DFT results

CsCl-type rubidium iodide (space group Pm-3m, no. 221) was studied in r2SCAN+rVV10, where its computed electronic band gap equals 4.2 eV. Experiment gives RbI (rocksalt, Fm-3m) a band gap of 6.1 eV.
Hf3Ru3Ge2P (space group P-62m) was studied in r²SCAN, where its total magnetic moment per atom equals 0.0 μB per atom.
RaYMn2O5 (space group P2221) was studied in r²SCAN, where its average volume per atom equals 14 Å3/atom.
Within r2SCAN+U, Mn2FeReO6 (space group P21/c) is found to have a largest altermagnetic band splitting of 0.27 eV, a mean altermagnetic band splitting of 0.072 eV and an altermagnetic (AM) stabilisation energy ΔE = min(E_non-AM) − min(EAM) of 16.4 meV per magnetic atom.
Within GGA-PBE, trigonal BaHg2As2 (space group P-3m1, no. 164) is found to have a theoretical density of 7.98 g/cm^3, an energy above the convex hull of competing phases of 35 meV atom⁻¹, a cohesive energy per atom of 2.09 eV per atom and a DOS at the Fermi level of 0.104 per eV per atom.
Within r²SCAN, hexagonal V2SbI (space group P-6m2, no. 187) is found to have a formation energy of -0.2 eV per atom.
orthorhombic sodium hydroxide (space group Ama2, no. 40) was studied in r2SCAN+D3, where its formation energy equals -1.5 eV per atom. Experimentally, NaOH (Cmcm) has a formation enthalpy of -427 kJ/mol (298 K).
Within GGA-PBE, Lu3Pd3Ge2Si (space group P-62m) is found to have a total magnetic moment per atom of 0.0 μB per atom.